DFT results

We ran r2SCAN+rVV10 on Ba2Ca2Rh (space group C2/m) and found that its bare plasma frequency ω_pl is 2.01 eV, its root mean square (RMS) electron velocity on the Fermi surface is 3.14 ×10⁵ m/s, its bulk resistivity × electron mean free path is 40.4 ×10⁻¹⁶ Ω m², its minimum plasma frequency is 1.95 eV, its maximum plasma frequency is 2.06 eV and its ρλ along the most favorable axis is 38.1 ×10⁻¹⁶ Ω m². We ran DFT (r2SCAN) on AgAu4Zn2Si (space group R-3m) and found that its bare plasma frequency ω_pl is 7.16 eV, its root mean square (RMS) electron velocity on the Fermi surface is 11.2 ×10⁵ m/s, its bulk resistivity × electron mean free path is 11.1 ×10⁻¹⁶ Ω m², its minimum plasma frequency is 6.69 eV, its maximum plasma frequency is 7.39 eV and its ρλ along the most favorable axis is 10.5 ×10⁻¹⁶ Ω m². When In12Bi3Sb (space group P4/mmm) is calculated with r2SCAN+rVV10, the bare plasma frequency ω_pl is 7.16 eV, the root mean square (RMS) electron velocity on the Fermi surface is 10.6 ×10⁵ m/s, the bulk resistivity × electron mean free path is 11.0 ×10⁻¹⁶ Ω m², the minimum plasma frequency is 6.37 eV, the maximum plasma frequency is 7.53 eV and the ρλ along the most favorable axis is 10.1 ×10⁻¹⁶ Ω m². When Ti8Si (space group I4/mmm) is calculated with DFT (r2SCAN), the bare plasma frequency ω_pl is 2.94 eV, the root mean square (RMS) electron velocity on the Fermi surface is 1.99 ×10⁵ m/s, the bulk resistivity × electron mean free path is 12.4 ×10⁻¹⁶ Ω m², the minimum plasma frequency is 2.90 eV, the maximum plasma frequency is 3.01 eV and the ρλ along the most favorable axis is 11.8 ×10⁻¹⁶ Ω m². We ran DFT (r2SCAN) on PtAu2Sn8 (space group C2/m) and found that its bare plasma frequency ω_pl is 5.41 eV, its root mean square (RMS) electron velocity on the Fermi surface is 8.47 ×10⁵ m/s, its bulk resistivity × electron mean free path is 15.2 ×10⁻¹⁶ Ω m², its minimum plasma frequency is 4.82 eV, its maximum plasma frequency is 6.01 eV and its ρλ along the most favorable axis is 12.3 ×10⁻¹⁶ Ω m². When MgBi2 (space group C2/m) is calculated with r2SCAN+rVV10, the bare plasma frequency ω_pl is 5.27 eV, the root mean square (RMS) electron velocity on the Fermi surface is 8.81 ×10⁵ m/s, the bulk resistivity × electron mean free path is 16.5 ×10⁻¹⁶ Ω m², the minimum plasma frequency is 2.86 eV, the maximum plasma frequency is 7.07 eV and the ρλ along the most favorable axis is 10.0 ×10⁻¹⁶ Ω m². We ran DFT (r2SCAN) on SrY2In2 (space group P4/mbm) and found that its bare plasma frequency ω_pl is 3.17 eV, its root mean square (RMS) electron velocity on the Fermi surface is 3.88 ×10⁵ m/s, its bulk resistivity × electron mean free path is 22.0 ×10⁻¹⁶ Ω m², its minimum plasma frequency is 2.34 eV, its maximum plasma frequency is 4.38 eV and its ρλ along the most favorable axis is 12.8 ×10⁻¹⁶ Ω m². When NiCu4Zn15 (space group P4/mmm) is calculated with DFT (r2SCAN), the bare plasma frequency ω_pl is 7.95 eV, the root mean square (RMS) electron velocity on the Fermi surface is 12.0 ×10⁵ m/s, the bulk resistivity × electron mean free path is 9.68 ×10⁻¹⁶ Ω m², the minimum plasma frequency is 7.74 eV, the maximum plasma frequency is 8.06 eV and the ρλ along the most favorable axis is 9.39 ×10⁻¹⁶ Ω m².